{"compound": "amorphous InGaZnO4 with a low mass density of 5.24 g cm⁻³", "system": "In atom (bonded to 5 O; 2.56 Å from the defect) at an O vacancy holding one H (charge -1; as H on metal; the missing O was bonded to 2 In and 1 Ga; nearest metals In at 1.6 Å, In at 2.0 Å, In at 2.9 Å, In at 3.5 Å and Ga at 3.5 Å)", "method": "HSE06 on r2SCAN geometries", "remark": "such values missed their lab check, which had only other elements; a learned potential made the glass; metals trap two of the electrons, and in HSE06 such forms are almost never as stable as charge +1", "quadrupole coupling constant C_Q of ¹¹⁵In [MHz]": 357}